DFT results

Task: estimate the SCAN+rVV10 result for AgTeS2 in Pmn21 (+1% biaxial strain in the (010) plane) (remark: doubtful: the average over energy may be far from the value at the Fermi level itself, and can even change the other way).
Answer: density of states within about 0.2 eV of the Fermi level 0.178 states/eV per atom

Task: estimate the LDA (VWN) result for CuAuBiSn2 in P3m1, trigonal.
Answer: density of states within about 0.2 eV of the Fermi level 0.449 states/eV per atom

Task: estimate the DFT (PBEsol) result for Hg2Al2SeTe3 in C2.
Answer: density of states within about 0.2 eV of the Fermi level 0.313 states/eV per atom

Task: estimate the hybrid DFT (HSE06) result for W3Au in Pm-3n (remark: doubtful).
Answer: density of states within about 0.2 eV of the Fermi level 0.652 states/eV per atom

Q: What does DFT (LDA) give for SrAu3 in R-3m, rhombohedral?
A: The density of states within about 0.2 eV of the Fermi level is 0.313 states/eV per atom and the mean Fermi velocity is 8.139 10⁵ m/s.

Q: What does PBEsol+SOC give for CsReCl6 in R-3m, rhombohedral (at 2 GPa)?
A: The density of states within about 0.2 eV of the Fermi level is 0.546 states/eV per atom, the largest spin moment on one atom is 1.352 μB and the largest orbital moment on one atom, in size is 0.225 μB.

Task: estimate the DFT (PBEsol) result for ordered MgIn0.75Ga0.25 in P4/mmm, tetragonal.
Answer: density of states within about 0.2 eV of the Fermi level 0.357 states/eV per atom

Q: What does BEEF-vdW give for Sc4W3S in Cmmm?
A: The density of states within about 0.2 eV of the Fermi level is 0.819 states/eV per atom.

Q: What does WC give for NiRhPdGa in F-43m, cubic ((001) in-plane biaxial strain of +2%)?
A: The density of states within about 0.2 eV of the Fermi level is 1.119 states/eV per atom, the mean Fermi velocity is 1.731 10⁵ m/s, the spin polarisation near the Fermi level is -60.26 % and the largest spin moment on one atom is 0.541 μB.

Task: estimate the PBEsol+SOC result for Sc2MnAg in P4/mmm.
Answer: density of states within about 0.2 eV of the Fermi level 0.935 states/eV per atom, largest spin moment on one atom 1.286 μB and largest orbital moment on one atom, in size 0.008 μB

Q: What does MS-B86bl give for CdSr2RhO5 in Immm?
A: The density of states within about 0.2 eV of the Fermi level is 0.295 states/eV per atom.

Task: estimate the r2SCAN+D3(BJ) result for MgTi4Ag2Zn in R-3m.
Answer: density of states within about 0.2 eV of the Fermi level 0.735 states/eV per atom, spin polarisation near the Fermi level -23.58 % and largest spin moment on one atom 1.088 μB